With r2SCAN+rVV10, we obtain for Hg3Sb2Br2 (P-1, no. 2) an EFG tensor eigenvalue Vzz for Sb of -19.2 ×10²¹ V/m², an EFG asymmetry parameter η at the Sb site of 0.64, a Sb quadrupolar coupling magnitude of 252 MHz, a highest nuclear quadrupole resonance frequency of antimony of 70.8 MHz, an EFG tensor eigenvalue Vzz for Br of 32.9 ×10²¹ V/m² and an EFG asymmetry parameter η at the Br site of 0.08. Calculations on CaBiS2F (P4/nmm, no. 129) with r2SCAN+rVV10 yield an EFG tensor eigenvalue Vzz for Ca of 1.83 ×10²¹ V/m², an EFG asymmetry parameter η at the Ca site of 0.00, a Ca quadrupolar coupling magnitude of 1.80 MHz, a highest nuclear quadrupole resonance frequency of calcium of 0.386 MHz, an EFG tensor eigenvalue Vzz for Bi of -52.8 ×10²¹ V/m² and an EFG asymmetry parameter η at the Bi site of 0.00. With DFT (r2SCAN), we obtain for Sc4InGa3 (Pmm2, no. 25) an EFG tensor eigenvalue Vzz for In of 5.59 ×10²¹ V/m², an EFG asymmetry parameter η at the In site of 0.71, an In quadrupolar coupling magnitude of 104 MHz and a highest nuclear quadrupole resonance frequency of indium of 16.6 MHz. Calculations on C6H4Cl2CuN2 (P21/c) with r2SCAN+rVV10 yield an EFG tensor eigenvalue Vzz for Cu of -13.3 ×10²¹ V/m², an EFG asymmetry parameter η at the Cu site of 0.26, a Cu quadrupolar coupling magnitude of 70.6 MHz and a highest nuclear quadrupole resonance frequency of copper of 35.7 MHz. With r2SCAN+rVV10, we obtain for CeAg3I8 (R-3m, no. 166) an EFG tensor eigenvalue Vzz for Ag of -2.84 ×10²¹ V/m² and an EFG asymmetry parameter η at the Ag site of 0.06. With DFT (r2SCAN), we obtain for Ag2PbTiF8 (P2/m, no. 10) an EFG tensor eigenvalue Vzz for Ag of 10.4 ×10²¹ V/m², an EFG asymmetry parameter η at the Ag site of 0.05, an EFG tensor eigenvalue Vzz for Pb of -22.8 ×10²¹ V/m², an EFG asymmetry parameter η at the Pb site of 0.23, an EFG tensor eigenvalue Vzz for Ti of 4.27 ×10²¹ V/m² and an EFG asymmetry parameter η at the Ti site of 0.57. With r2SCAN+U+rVV10, we obtain for KTiCl4 (C2/c, no. 15) an EFG tensor eigenvalue Vzz for K of -1.46 ×10²¹ V/m², an EFG asymmetry parameter η at the K site of 0.99, a K quadrupolar coupling magnitude of 2.14 MHz, a highest nuclear quadrupole resonance frequency of potassium of 1.23 MHz, an EFG tensor eigenvalue Vzz for Ti of 7.59 ×10²¹ V/m² and an EFG asymmetry parameter η at the Ti site of 0.44. With DFT (r2SCAN), we obtain for RbLiSeF6 (P312, no. 149) an EFG tensor eigenvalue Vzz for Rb of -5.21 ×10²¹ V/m², an EFG asymmetry parameter η at the Rb site of 0.00, a Rb quadrupolar coupling magnitude of 16.8 MHz, a highest nuclear quadrupole resonance frequency of rubidium of 8.41 MHz, an EFG tensor eigenvalue Vzz for Li of -0.011 ×10²¹ V/m² and an EFG asymmetry parameter η at the Li site of 0.00. With DFT (r2SCAN), we obtain for FeCoGaAl (I-4m2, no. 119) an EFG tensor eigenvalue Vzz for Ga of -1.46 ×10²¹ V/m², an EFG asymmetry parameter η at the Ga site of 0.00, a Ga quadrupolar coupling magnitude of 6.04 MHz, a highest nuclear quadrupole resonance frequency of gallium of 3.02 MHz, an EFG tensor eigenvalue Vzz for Al of -0.84 ×10²¹ V/m² and an EFG asymmetry parameter η at the Al site of 0.00. Calculations on RbMgAsO4·6H2O (Pmn2_1, no. 31) with r2SCAN+rVV10 yield an EFG tensor eigenvalue Vzz for Rb of -4.55 ×10²¹ V/m², an EFG asymmetry parameter η at the Rb site of 0.37, a Rb quadrupolar coupling magnitude of 14.7 MHz, a highest nuclear quadrupole resonance frequency of rubidium of 7.51 MHz, an EFG tensor eigenvalue Vzz for Mg of 0.71 ×10²¹ V/m² and an EFG asymmetry parameter η at the Mg site of 0.29. With DFT (r2SCAN), we obtain for MoMnB2 (Amm2, no. 38) an EFG tensor eigenvalue Vzz for Mo of 3.78 ×10²¹ V/m², an EFG asymmetry parameter η at the Mo site of 0.27, a Mo quadrupolar coupling magnitude of 2.01 MHz, a highest nuclear quadrupole resonance frequency of molybdenum of 0.595 MHz, an EFG tensor eigenvalue Vzz for Mn of -1.63 ×10²¹ V/m² and an EFG asymmetry parameter η at the Mn site of 0.09. Calculations on MgRh3Ga2 (P6/mmm, no. 191) with DFT (r2SCAN) yield an EFG tensor eigenvalue Vzz for Mg of 0.19 ×10²¹ V/m², an EFG asymmetry parameter η at the Mg site of 0.00, a Mg quadrupolar coupling magnitude of 0.935 MHz, a highest nuclear quadrupole resonance frequency of magnesium of 0.281 MHz, an EFG tensor eigenvalue Vzz for Rh of -7.55 ×10²¹ V/m² and an EFG asymmetry parameter η at the Rh site of 0.74. With r2SCAN+U+rVV10, we obtain for Fe(CO3)2 (P-3, no. 147) an EFG tensor eigenvalue Vzz for Fe of 0.61 ×10²¹ V/m², an EFG asymmetry parameter η at the Fe site of 0.11, an EFG tensor eigenvalue Vzz for C of 2.81 ×10²¹ V/m², an EFG asymmetry parameter η at the C site of 0.00, an EFG tensor eigenvalue Vzz for O of 10.2 ×10²¹ V/m² and an EFG asymmetry parameter η at the O site of 0.34. With r2SCAN+rVV10, we obtain for NbNiTe5 (Cmcm, no. 63) an EFG tensor eigenvalue Vzz for Ni of 0.89 ×10²¹ V/m², an EFG asymmetry parameter η at the Ni site of 0.66, a Ni quadrupolar coupling magnitude of 3.49 MHz, a highest nuclear quadrupole resonance frequency of nickel of 1.87 MHz, an EFG tensor eigenvalue Vzz for Nb of -2.93 ×10²¹ V/m² and an EFG asymmetry parameter η at the Nb site of 0.70. Calculations on SrPdSn (P-62m, no. 189) with DFT (r2SCAN) yield an EFG tensor eigenvalue Vzz for Sr of 3.48 ×10²¹ V/m², an EFG asymmetry parameter η at the Sr site of 0.81, a Sr quadrupolar coupling magnitude of 25.6 MHz, a highest nuclear quadrupole resonance frequency of strontium of 4.04 MHz, an EFG tensor eigenvalue Vzz for Sn of 9.92 ×10²¹ V/m² and an EFG asymmetry parameter η at the Sn site of 0.46. Calculations on Mg2NiSi (P6_3/mmc, no. 194) with DFT (r2SCAN) yield an EFG tensor eigenvalue Vzz for Mg of 0.32 ×10²¹ V/m², an EFG asymmetry parameter η at the Mg site of 0.00, a Mg quadrupolar coupling magnitude of 1.53 MHz, a highest nuclear quadrupole resonance frequency of magnesium of 0.460 MHz, an EFG tensor eigenvalue Vzz for Ni of 4.72 ×10²¹ V/m² and an EFG asymmetry parameter η at the Ni site of 0.00.